DFT results

Calculations on AgMgLa2 in P4/mmm, #123 with DFT (r2SCAN) yield a states at the Fermi level of 0.88 per eV per atom.